{"formula": "Si", "sg": "No. 227", "case": "(111) cleavage through a layer of interstitial Fe, 1.95 Fe per nm² or 1 per 4 primitive cells of the plane, neutral cell, cut between atomic planes 2.36 Å apart, with Fe in the crystal before cleaving", "xc": "r2SCAN", "QTAIM atomic charge q(Fe) [e]": 0.18, "minimum Fe-Si distance [Å]": 2.378, "Fe site moment, m(Fe) [μB]": 1.92, "dilation normal to the plane of the sheet [Å]": 0.00}
{"formula": "intragranular diffusion of F in bulk Ru", "xc": "PBEsol", "remark": "the same calculation in r2SCAN missed its lab check", "total activation energy for diffusion [eV]": 1.92}
{"formula": "atomic N adsorbed on Al-terminated D023-ZrAl3(110)", "xc": "optB88-vdW//rev-vdW-DF2", "remark": "the same calculation in rev-vdW-DF2 missed its lab check", "formation energy with NH3(g) and H2(g) as reference states [eV]": -0.74}
{"formula": "HCN* dissociation to CH* + N* over Si-precovered, Si-terminated NbSi2(10-12) (3.9 adatoms/nm²)", "case": "1.53 nm² cell", "xc": "RPBE//rev-vdW-DF2", "remark": "the search may have missed a lower arrangement of the layer; the clean surface was searched harder than the layer", "difference in gas-referenced transition-state energy between the covered and clean surfaces (covered − clean) [eV]": 0.81}
{"formula": "wurtzite AlN", "sg": "P63mc", "case": "Y on Al's site, charge +1, spin 1/2, about Cs symmetry, nucleus: Al with 4 N at 1.86 to 1.90 Å, 5.27 Å from the atom with the most spin, mean of 2 alike", "xc": "HSE06", "²⁷Al nuclear quadrupole coupling constant (NQCC) [MHz]": 2.39, "asymmetry of the EFG tensor": 0.72, "integrated spin magnetization in the atom's Voronoi volume [electrons]": 0.000}
{"formula": "one Se atom on free-standing graphene with a divacancy whose 4 rim atoms each carry one H", "xc": "r²SCAN+rVV10", "remark": "r2SCAN+rVV10 missed the one such barrier measured; the atom probably desorbs more easily than it passes", "Ea for sheet penetration from the landing site [eV]": 2.17}
{"formula": "non-polar orthorhombic (Pbcn) HfO2 with Sn on 6.25% of the cation sites", "case": "clamped to the polar phase's (001) plane at 0% biaxial strain, in its own lowest orientation, one quasi-random Hf30Sn2O64 cell", "xc": "PBEsol", "remark": "not checked against measurements", "shortest edge length of the pseudo-cubic unit cell [Å]": 5.017, "pseudocubic lattice parameter bpc, with apc ≤ bpc ≤ cpc [Å]": 5.234, "maximum pseudocubic lattice parameter [Å]": 5.614}
{"formula": "gas-phase dissociation Cu(acac)(PMe3) → Cu(acac) + PMe3", "case": "acac: acetylacetonato", "xc": "PBE0-D3(BJ)//ωB97X-D3(BJ)", "remark": "not checked against measurements", "bond dissociation energy at 0 K [eV]": 1.87}
{"formula": "H at the coincidence interface of Cu(111) with two sheets of 2H-MoS2", "case": "one solute atom per 1.04 nm², matched at 19:12 surface cells, rotated by 6.6°, MoS2 strained by -0.2% and -0.2%", "xc": "rev-vdW-DF2", "remark": "not checked against measurements; an idealized interface, with no sites tried inside the MoS2", "lowest segregation energy, referenced to an interstitial site in bulk Cu (negative values favour segregation) [eV]": -0.10}
{"formula": "initially bare Cu(100), after adsorbing 7.9 S per nm²", "case": "reaction H2S(g) → S(surface) + H2(g), 1.01 nm² cell", "xc": "r²SCAN+rVV10", "remark": "this method missed its lab check", "ΔEr averaged over coverage from 0 to this value [eV]": -1.46}
{"formula": "hexagonal La2O3", "sg": "P-3m1", "case": "Ge on La's site next to Si on La's site, charge -1, spin 1/2, about C1 symmetry, nucleus: La with 7 O at 2.39 to 2.88 Å, 3.48 Å from the atom with the most spin", "xc": "DD-PBE0 on HSE06 geometries", "remark": "this charge is never the stable one", "integrated spin magnetization in the atom's Voronoi volume [electrons]": 0.079}
{"formula": "anatase TiO2 (I41/amd) with Hf at 6.25% of the Ti positions and a dopant density of 1.8 × 10²¹ /cm³", "case": "periodic array of neutral dopants, at the undoped r2SCAN lattice, no spin-orbit coupling", "xc": "LAK on r²SCAN geometries", "remark": "not checked against measurements", "ratio of doped to pristine conduction band velocity where EF would lie with one electron per dopant, corrected for the array's zone folding": 1.02, "Bloch character of the unfolded conduction band at the filling level for one electron per dopant atom [%]": 92, "Hf-projected weight of the conduction band at the EF expected for one electron per dopant [%]": 0.4, "projected weight of the undoped conduction band on the atom to be replaced, at the level one electron per dopant would reach [%]": 6.0}
{"formula": "one He atom on isolated single-sheet h-BN with a divacancy defect", "case": "in its physisorption well", "xc": "HSE06-D3(BJ) on r²SCAN+rVV10 geometries", "calculated electronic bandgap at the Gamma point (periodic sheet, 70 atoms) [eV]": 3.51}
{"formula": "N2OSi2", "sg": "No. 36", "case": "substitutional nickel impurity at the silicon site, charge -2, spin 1, about C1 symmetry, nucleus: N with 2 Si at 1.64 to 1.65 Å and 1 Ni at 1.93 Å, 1.93 Å from the atom with the most spin", "xc": "HSE06", "smallest-magnitude principal value of the ¹⁴N hyperfine tensor [MHz]": 1.11, "¹⁴N HFC principal value Aii (second largest in magnitude) [MHz]": 1.34, "A(¹⁴N) principal value (largest in magnitude) [MHz]": 4.71, "core contribution to A_iso(¹⁴N) [MHz]": -0.83}
{"formula": "Ir atom inserted into amorphous Nb2O5", "case": "charge +1, mean over cells", "xc": "HSE06 on r²SCAN geometries", "remark": "not checked against measurements; a learned potential made the glass", "migration barrier over 10 Å from the lowest-energy site [eV]": 2.37}
{"formula": "Sc", "sg": "No. 194", "case": "cleavage along the (01-12) plane, cut between atomic planes 1.29 Å apart", "xc": "r2SCAN", "remark": "not checked against measurements; a lower, probably false magnetic state was set aside", "relaxed W_sep (1×1 cell, total for the two surfaces) [J/m2]": 2.63, "ideal work of separation W_sep to create two unrelaxed surfaces [J/m2]": 2.78, "theoretical cohesive strength for rigid-block separation [GPa]": 11.5, "separation δ at maximum traction [Å]": 1.01, "rigid W_sep per broken bond [eV]": 0.45}